Calculated properties

DFT (r2SCAN) predicts that YSc3C2Te2 in P3m1, #156 has an Y 4d electron count per atom (filled states) of 2.0, a Sc 3d electron count per atom (filled states) of 1.7, a C 2p electron count per atom (filled states) of 3.5, a barycentre of the filled part of the C 2p band referenced to the Fermi energy of -1.96 eV, a Te 5s electron count per atom (filled states) of 1.7 and a barycentre of the filled part of the Te 5s band referenced to the Fermi energy of -11.71 eV.
hybrid DFT (HSE06) predicts that Ca2Mg2Bi3 in C2/m has a calculated Eg (direct) of 0.61 eV, a bandgap calculated with spin–orbit coupling (SOC) of 0.13 eV and a calculated min. direct gap (incl. SOC) of 0.13 eV.
DFT (r2SCAN) predicts that Fe7Rh in Im-3m, #229 has an avg. Bader charge (Fe) of 0.13 e and an avg. Bader charge (Rh) of -0.91 e.
DFT (r2SCAN) predicts that Sc3Co2RuSn3 in P-62m, #189 has a bandgap calculated with spin–orbit coupling (SOC) of 0.00 eV.
DFT (r2SCAN) predicts that Fr2CoMnS4 in Fddd, #70 has an average spin moment per Co atom including induced moments of 3.34 μ_B and an average spin moment per Mn atom including induced moments of 3.34 μ_B.
DFT (r2SCAN) predicts that FeAgAl2 in P4/mmm, #123 has a mean Fe Bader volume of 19.7 Å^3, a mean Ag Bader volume of 20.5 Å^3 and a mean Al Bader volume of 7.9 Å^3.
DFT (r2SCAN) predicts that Y4Ge3Si in Pmm2, #25 has a 450 nm reflectance of 45 %, a 550 nm reflectance of 40 %, a 633 nm reflectance of 40 % and a 650 nm reflectance of 40 %.
r2SCAN+rVV10 gives BaBi2As2 in R-3m, #166 a mean Ba Bader volume of 28.2 Å^3, a mean Bi Bader volume of 32.2 Å^3 and a mean As Bader volume of 32.6 Å^3.
DFT (r2SCAN) predicts that Fe2Rh3Ir3 in Pmmm, #47 (remark: metallic, and in good metals electrons carry most of the heat) has a bulk-to-shear modulus ratio of 1.89, a speed of longitudinal sound waves of 5.56 km/s, a transverse acoustic velocity of 3.10 km/s, a vm of 3.45 km/s, a characteristic Debye temperature Θ of 430 K and a κL,min of 1.1 W m-1 K-1.
DFT (r2SCAN) predicts that ScRhCuZn in F-43m, #216 has an avg. Bader charge (Sc) of 1.57 e, an avg. Bader charge (Rh) of -1.22 e, an avg. Bader charge (Cu) of -0.44 e and an avg. Bader charge (Zn) of 0.09 e.
DFT (r2SCAN) predicts that Cs3PdPb4 in Pmmn, #59 has a shortest Pd–Pb distance of 2.75 Å and a shortest Cs–Pb distance of 3.81 Å.
DFT (r2SCAN) predicts that Bi2Cu2O2SeS in P4mm, #99 has a 11 component of the elastic stiffness tensor in Voigt notation of 160 GPa, a 12 component of the elastic stiffness tensor in Voigt notation of 65.6 GPa, a 13 component of the elastic stiffness tensor in Voigt notation of 62.5 GPa, a 33 component of the elastic stiffness tensor in Voigt notation of 109 GPa, a 44 component of the elastic stiffness tensor in Voigt notation of 28.3 GPa and a 66 component of the elastic stiffness tensor in Voigt notation of 46.3 GPa.
r2SCAN+rVV10 predicts that Cs2ReBr5Cl in I4mm, #107 has an absolute local spin moment on Re including SOC of 1.79 μ_B.
DFT (r2SCAN) predicts that RhGaAl2 in Cmcm, #63 has an unscreened Drude ħω_p of 4.69 eV, an unscreened plasma energy (minimum over polarisation directions) of 3.93 eV, an energy of the lowest-lying plasmon of 18.17 eV, a solar energy absorption of an opaque layer of 45 %, a visible transmittance T_vis at a film thickness of 10 nm of 22 % and a hyperbolic bandwidth of 0.00 eV.
DFT (r2SCAN) gives Sr4CaF10 in I4/m, #87 an avg. Bader charge (Sr) of 1.72 e, an avg. Bader charge (Ca) of 1.71 e and an avg. Bader charge (F) of -0.86 e.
DFT (r2SCAN) predicts that V5As in Cmmm, #65 has a Js of 0.049 T and a spin polarization at the Fermi level of 8 %.
hybrid DFT (HSE06) predicts that RbAg2MnBr8 in P-1 has a calculated Eg (direct) of 0.35 eV.
DFT (r2SCAN) predicts that Y2Sc4In3C3 in C2/c, #15 has an Y 4d electron count per atom (filled states) of 1.9, a Sc 3d electron count per atom (filled states) of 1.7, an In 5s electron count per atom (filled states) of 1.2, a barycentre of the filled part of the In 5s band referenced to the Fermi energy of -5.32 eV, an In 5p electron count per atom (filled states) of 2.4 and a C 2p electron count per atom (filled states) of 3.5.
r2SCAN+rVV10 gives In7Te10 in R32, #155 a valence-band hole effective mass within the ab plane of 2.7 mₑ and a c-axis hole effective mass of 2.8 mₑ.
r2SCAN+U gives Cd(VO)2(PO4)2 in Fdd2, #43 a me*[100] of 1.3 mₑ and an effective mass of electrons along the crystallographic c axis of 3.3 mₑ.
DFT (r2SCAN) predicts that YTa2Si2 in I4/mmm, #139 has a shortest Si–Si bond length of 2.38 Å, a shortest Ta–Si distance of 2.64 Å and a shortest Y–Si distance of 3.08 Å.
DFT (r2SCAN) gives Ba4Rh3ZrO12 in R-3m, #166 an avg. Bader charge (Ba) of 1.62 e, an avg. Bader charge (Rh) of 1.54 e, an avg. Bader charge (Zr) of 2.60 e and an avg. Bader charge (O) of -1.14 e.
DFT (r2SCAN) predicts that Sr2Pt3Al8 in P42/nmc, #137 has a mean Sr Bader volume of 19.5 Å^3, a mean Pt Bader volume of 38.4 Å^3 and a mean Al Bader volume of 11.1 Å^3.
DFT (r2SCAN) gives Na6PtAs2 in R-3m, #166 an electron effective mass in the ab plane of 0.42 mₑ and an effective mass of electrons along the crystallographic c axis of 1.0 mₑ.
DFT (r2SCAN) gives Pt3AlSi5 in C2/c a (ρλ)_max (worst transport axis) of 23.1 ×10⁻¹⁶ Ω m².
DFT (r2SCAN) gives HfVCo in Amm2, #38 a DOS at EF with SOC of 0.73 per eV per atom and a cohesive energy per atom with spin-orbit coupling (SOC) of 5.30 eV/atom.
DFT (r2SCAN) gives Li4Y3PuSe8 in R-3m, #166 a CBM effective mass of 9.60 mₑ.
DFT (r2SCAN) predicts that Lu3BiO3 in C2/m, #12 has a me* at 3° from [101] of 2.0 mₑ, an effective electron mass in the b direction of 2.8 mₑ and a me* at 10° from [10−1] of 16 mₑ.
r2SCAN + spin-orbit coupling predicts that HgGaSBr in P3m1, #156 has a bandgap (r2SCAN, SOC included) of 1.13 eV.
r2SCAN+U+rVV10 gives RbCo2CrCl8 in R-3, #148 a net magnetization of 0.25 μB/atom.
r2SCAN+rVV10 predicts that Sr6IrPt in Amm2 has a hyperbolic bandwidth of 0.00 eV and an average interband dielectric loss factor ε″ over the 800–2500 nm band of 26.
r2SCAN+rVV10 predicts that C40H28CuN2O6 in P-1, #2 has a formation enthalpy of -0.10 eV/atom.